Calculated properties

[PET-MAD-S 1.6 (machine-learned potential)] rhombohedral Hf1 P2 Sc1 (R-3m, rhombohedral): G_H = 75.23 GPa, Young's modulus (Voigt–Reuss–Hill average) = 184.8 GPa, elastic stiffness coefficient c11 = 208.7 GPa, elastic stiffness coefficient c12 = 53.33 GPa, elastic stiffness coefficient c13 = 77.28 GPa, elastic stiffness coefficient c33 = 185.6 GPa
[r2SCAN meta-GGA] tetragonal As1 Cu1 Hf1 Si1 (P4/nmm, tetragonal): D(E) averaged from about 0.2 eV below to about 0.2 eV above E_F = 0.159 states/eV per atom